First-principles data

At the r2SCAN level, the AlPt3Mg2(010) surface [Cmmm, no. 65] (18.5 Å film) shows a surface energy γ of 1.72 J m⁻².